Q: What does r2SCAN+rVV10+SOC give for orthorhombic RbKCs₂SeS (#24) (remark: doubtful: it includes the strain energy of another functional's geometry)?
A: The mixing energy relative to Cs₂KRbS₂ and Cs₂KRbSe₂ in the P4̄m2 structure is 1.900 meV atom⁻¹.

Q: What does AM05 give for orthorhombic Rb₂K₂Cs₄Se₃S (#42) (remark: doubtful: it includes the strain energy of another functional's geometry)?
A: The mixing energy relative to Cs₂KRbS₂ and Cs₂KRbSe₂ in the P4̄m2 structure is 1.568 meV atom⁻¹.